First-principles data

With DFT-r2SCAN, we obtain for BeGa₂GeN₄ [#31] a mass density of 5.60 g/cm^3, a signed distance to the hull of all other phases (positive above) of 19 meV atom⁻¹ and a cohesion energy of 4.75 eV atom⁻¹. With DFT-r2SCAN, we obtain for CsFeSe₂ [#15] a theoretical E_gap of 1.18 eV. Calculations on BaSbSeS₂ [#14] with vdW-DF-cx yield an atomic volume of 27.2 Å3/atom. Calculations on CrAl₃C₃ [#160] with DFT-PBEsol yield an atomic volume of 11.2 Å3/atom. With r2SCAN+U, we obtain for Hf2TiO5 [P-1] a ΔH_f of -3.46 eV atom⁻¹. Calculations on Pt₃P₄ [#14] with r2SCAN+rVV10 yield a theoretical E_gap of 0.00 eV. Calculations on Li₅Ni₂Sc₂RuO₁₀ [#5] with r2SCAN+U yield a maximum local magnetic moment of 1.67 μ_B, a volume magnetization μ_0M of 0.00 T and a FM stabilisation energy against the most favourable competing order of -44.2 meV per magnetic atom. Calculations on CoGaNbO6 [P321] with r2SCAN+U yield a ΔH_f of -1.97 eV atom⁻¹. With DFT-r2SCAN, we obtain for Cr₄CoAl₃(110) [#123] an E_surf of 1.95 J/m^2. With DFT-r2SCAN, we obtain for AlPON2 [C2/c] a mass density of 3.80 g/cm^3, a signed distance to the hull of all other phases (positive above) of -43 meV atom⁻¹ and a cohesion energy of 5.47 eV atom⁻¹. Calculations on Hf2Ti3Fe6Co2Sn3 [R-3m] (double counting: fixed, bands: r2scan, kelvin: 600) with r2SCAN+DMFT at 600 K with a fixed double counting, paramagnetic yield a DMFT gap in the paramagnetic phase of 0.0 eV, a maximum single-axis long-lived local moment of the paramagnetic phase from DMFT of 0.44 μ_B and a largest instantaneous local magnetic moment along one axis from DMFT of 1.68 μ_B. With r2SCAN+rVV10, we obtain for In₇GaP₈ [#216] a modulus of elasticity in shear of 36 GPa and an elastic modulus (E) of 92 GPa. Calculations on Co₃FeF₁₂ [#2] with r2SCAN+U yield a theoretical E_gap of 2.19 eV. With r2SCAN+rVV10, we obtain for Fr₂BiH [#107] a magnetic moment of 0.00 μB/atom. Calculations on the (001) surface of Mn4RhAl [Amm2] with DFT-r2SCAN yield an E_surf of 1.92 J/m^2. Calculations on Cu₂SnPS₄F [#14] with r2SCAN+rVV10 yield an atomic volume of 18.8 Å3/atom.